| Compound | Space group | Case | Method | Result |
|---|---|---|---|---|
| InGa3NAs3 | Pm | +2% biaxial strain in the (010) plane | GGA-PBEsol | density of states within about 0.2 eV of the Fermi level 0.082 states/eV per atom; energy relative to the unstrained cell 8.169 meV/atom; mean in-plane stress, positive in tension 3.098 GPa |
| tetragonal titanium disulphide | P4_2/mnm | at 4 GPa | r2SCAN meta-GGA | density of states within about 0.2 eV of the Fermi level 0.094 states/eV per atom |
| tetragonal Zn4Ag3 | I4/mmm | - | GGA-PBEsol | density of states within about 0.2 eV of the Fermi level 0.255 states/eV per atom |
| TaNi5 | F-43m | +2.4% uniaxial strain along [111], other dimensions held | GGA-PBEsol | density of states within about 0.2 eV of the Fermi level 0.773 states/eV per atom; energy relative to the unstrained cell 8.174 meV/atom; uniaxial stress, positive in tension 9.219 GPa |